wurtzite-stannite Cu2ZnGeS4 (#31) by HSE06+SOC => σa/τ (undoped, 900 K) 9.6e-05 ×10¹⁸ per Ω m s, undoped electrical conductivity over relaxation time along the b axis at 900 K 5.2e-05 ×10¹⁸ per Ω m s, intrinsic σ/τ along c at 900 K 6.5e-05 ×10¹⁸ per Ω m s
KP (#19) by HSE06+SOC => σa/τ (undoped, 900 K) 0.00023 ×10¹⁸ per Ω m s, undoped electrical conductivity over relaxation time along the b axis at 900 K 2.9e-05 ×10¹⁸ per Ω m s, intrinsic σ/τ along c at 900 K 6.5e-05 ×10¹⁸ per Ω m s